Calculated properties

We ran r2SCAN meta-GGA on Cs5AuO2Te (P4/mmm) (remark: doubtful) and found that its direction-averaged hole mass m_h (harmonic mean) is 1.890 mₑ.